Task: estimate the r²SCAN result for Ir1 Ta1 Ti4 (C2/m).
Answer: magnetic moment 0.0 μB/atom